First-principles data

Ti₄InCN₂ (P6̄m2) was studied in MACE-MPA-0 (machine-learned potential), where its polycrystalline shear modulus in the Voigt-Reuss-Hill approximation equals 103.9 GPa, its E_VRH equals 266.4 GPa, its elastic stiffness c11 equals 377.8 GPa, its elastic stiffness c12 equals 130.3 GPa, its elastic stiffness c13 equals 116.9 GPa and its elastic stiffness c33 equals 353.9 GPa.

Within rVV10, NpNi2Ge2 (I4/mmm) (remark: not the ground state) is found to have an average DOS within approximately ±0.2 eV of the Fermi level of 1.490 states/eV per atom, a spin polarisation in the vicinity of the Fermi level of 35.61 % and a maximum local spin moment of 3.578 Bohr magnetons.

Within PET-OMat-S (machine-learned potential), V₂Si₂O₇ (Fd3̄m) is found to have a volume per atom of 9.0 Å3/atom.

Within r²SCAN+rVV10, O'3-NaNiO₂ (C2/m) (-0.75% (001) biaxial strain) (remark: doubtful: the gap is so narrow that the bands may be crossed or inverted) is found to have a calculated VBM–CBM gap of 0.11 eV.